Calculated properties

pristine (111) facet of Rh, ordered monolayer of the phosphonic acid C12H27O3P (R-PO(OH)2 → RPO3* + H2, R = dodecyl), 4.02 molecules per nm², 1 per cell / rev-vdW-DF2 (remark: not checked against measurements) / energy of reaction per attached molecule starting from the unfunctionalised substrate and the gas (negative if downhill) -1.76 eV / grafting energy per unit area from the vapour onto the ungrafted surface (negative = favourable) -7.1 eV/nm² / work function of the unfunctionalized surface 5.47 eV
ordered In0.25Al0.75P in P-43m, no. 215, Zn(In) center, an ordered alloy / HSE06 (remark: may be too deep; the host's gap may be too narrow; not checked against measurements) / ε(1-/0) − Ev 0.30 eV / Ec − ε(1-/0) 2.11 eV
the reaction Al(C2H5)I2* → Al(C2H5)I* + I* on Al/Cu-terminated θ-CuAl2(101) / harmonic transition-state theory on rev-vdW-DF2 (remark: this method missed its lab check on barriers) / 200 °C forward rate constant, log10(k/s⁻¹) 12.3 / 300 °C forward rate constant, log10(k/s⁻¹) 12.3 / 400 °C forward rate constant, log10(k/s⁻¹) 12.3 / log10 of the site-normalized backward rate constant in s⁻¹ at unit coverages, 300 °C 11.7 / log10 of the reactive sticking coefficient at 300 °C 0.0
gallium nitride, Mn(Ga)-Al(Ga) pair, charge +1, spin 3/2, about C1 symmetry, nucleus: Mn with 4 N at 1.87 to 1.93 Å, part of the defect and with the most spin / r²SCAN on HSE06 geometries (remark: transition-metal guests' couplings missed their lab check; the orbital term is left out, and may be large) / ⁵⁵Mn isotropic hyperfine coupling constant -67.5 MHz / axial hyperfine constant b(⁵⁵Mn) (A∥ = A_iso + 2b) -25.5 MHz